DFT-HSE06 predicts that a (100)-oriented surface of tetragonal Sr₃AlO₄F [I4/mcm] (outermost layer Sr, subsurface 2 O, from the bulk band edges) (remark: The ionisation energy lies outside the usual range, so it may be wrong; The electron affinity lies outside the usual range, so it may be wrong) has an ionisation energy of 1.96 eV.
DFT-r2SCAN predicts that the (100) surface of Ba2Cu2Cd2S5 [C2/m] (ending in Ba over S) has an offset of occupied surface levels above the VB edge of 0.15 eV and a direction-averaged surface stress (tensile positive) of 0.7 N/m.
DFT-r2SCAN gives the (010) surface of Na2Zn(OH)4 [P21/c] (ending in H over Na, H (out of OH2), O, OH (out of OH2) and OH, from the bulk band edges) an ionisation energy of 4.82 eV.
r²SCAN with HSE06 band edges gives N_O in orthorhombic ZnAlON [Pmc2₁] a PL FWHM (300 K, electron capture, initial charge 0) of 0.45 eV.